[scalar-relativistic LDA] Sc + Sr system (two neutral atoms in free space), lowest state found, referenced to the free atoms (remark: not checked against measurements): interaction energy (0.25 Å apart) = 8519.4 eV, interaction energy (0.3 Å apart) = 5597.9 eV, interaction energy (0.35 Å apart) = 3898.6 eV, interaction energy (0.4 Å apart) = 2690.5 eV, interaction energy (0.45 Å apart) = 1903.2 eV, interaction energy (0.5 Å apart) = 1392.2 eV